DFT results

CsRbGaInO4 (P2/m, No. 10)
functional: r²SCAN
average volume per atom: 15.2 Å3/atom